DFT results

| crystal | space group | system | theory | remark | VBM depth below vacuum [eV] | measured |
|---|---|---|---|---|---|---|
| monoclinic SnGeSSe3 | Cm, No. 8 | two-dimensional (2D) nanosheet, 2 monolayers | LDA | doubtful | 5.7 | - |
| brookite (titanium(IV) oxide) | - | (010) facet, film 4.6 angstroms in thickness | HSE06 | - | 9.2 | TiO2 (phase not stated): ionisation energy = 7.3 eV |
| VOF | P41212 | (001) surface, 9.1 Å film | r2SCAN | - | 3.9 | - |
| rhombohedral B4P2AsSb | R3m, No. 160 | (11-20) facet, film 8.4 angstroms in thickness | HISS | - | 5.6 | - |